DFT results

Task: estimate the r²SCAN result for CuMg(SeO₄)₂ (P2₁/c).
Answer: Cu RMS displacement per axis at 0 K 0.045 Å, Mg RMS displacement per axis at 0 K 0.052 Å, Se RMS displacement per axis at 0 K 0.036 Å and O RMS displacement per axis at 0 K 0.061 Å

Task: estimate the r²SCAN+U result for Sr₂FeGaO₅ (Cmc2₁).
Answer: Sr RMS displacement per axis at 0 K 0.039 Å, Fe RMS displacement per axis at 0 K 0.042 Å, Ga RMS displacement per axis at 0 K 0.038 Å and O RMS displacement per axis at 0 K 0.058 Å